First-principles data

formula & case & method & remark & result \\
\hline
silicon-doped HfO$_2$ in the polar Pca2_1 phase, Si on 6.25% of cation sites & clamped to the polar phase's (111) plane at 0% biaxial strain, in its own lowest orientation, one quasi-random Hf30Si2O64 cell & HSE06 on r²SCAN+rVV10 geometries & not checked against measurements & ΔE$_{HOMO}$ relative to the polar Pca2_1 film, aligned at the anions 0.00 eV; conduction band minimum relative to that of the polar Pca21 film (aligned at the anions) 0.00 eV \\
β-Si3N4(0001) with 6.0 Cl and 6.0 NH per nm² & recoil ejection of NH from the surface, kick along the outward normal to the group NH as a whole, which has 2 N-Si bonds to the surface and whose N lies 1.88 Å below the highest atom, 1.50 nm² cell at 0 K, one trajectory after a recoil of 11.86 eV & r²SCAN molecular dynamics & - & restoring force on NH at 150.34 fs -0.13 eV/Å; restoring force on NH at 190.84 fs -0.10 eV/Å; restoring force on NH at 222.34 fs -0.05 eV/Å \\
amorphous In-Zn oxide (In:Zn = 2:1) & O atom (bonded to 2 In and 2 Zn; 3.98 Å from the defect) at an O vacancy holding two H (charge +2; as one H on metal and a hydroxyl; the missing O was bonded to 4 In; nearest metals In at 2.1 Å, In at 2.2 Å, In at 2.7 Å, In at 3.1 Å and In at 3.5 Å) & LAK on r²SCAN geometries & such values missed their lab check; a learned potential made the glass & ¹⁷O NMR quadrupolar coupling parameter C_Q -3.22 MHz \\
the gas-phase reaction Se(SiMe3)2 + NH3 → Se(SiMe3)(NH2) + SiHMe3 & - & PBE0-D3(BJ) & not checked against measurements; a lower saddle may have been missed; the barrier from the reactants' complex may be much higher & one-step activation enthalpy at 298 K relative to the separated reactants 371.0 kJ mol⁻¹; ΔS$_{act}$ at 298 K, 1 bar (one step, reactants at infinite separation) -123 J/(mol K) \\